Simulation summary

r2SCAN+rVV10 run on BaAcAgTe3 (barium actinium silver telluride) [Pnma, #62] finished: bulk elastic modulus = 34 GPa
DFT-PBEsol run on intermetallic Hf3Os2Ag2 [I4/mmm, #139] finished: bulk elastic modulus = 186 GPa
DFT-r2SCAN run on Nd2Os3B5 (neodymium osmium boride) [C2, #5] finished: bulk elastic modulus = 179 GPa
DFT-r2SCAN run on pseudobrookite-type O5Sc2Ti finished: bulk elastic modulus = 176 GPa